Simulation summary

compound  functional  Sc–Br interatomic distance for the bond that reacts in the first reactant [Å]  BO_Mayer(Sc–Br) of the reacting bond in reactant 1  Sc partial charge in the first reactant (Hirshfeld scheme) [e]  interatomic distance of the second reactant's H–H bond involved in the reaction [Å]  H-H Mayer bond order (reacting bond, second reactant)
gas-phase formation of ScH₂Br and HBr from ScHBr₂ and H₂ by protonolysis  ωB97X-D3(BJ)  2.43  1.06  0.65  0.76  1.00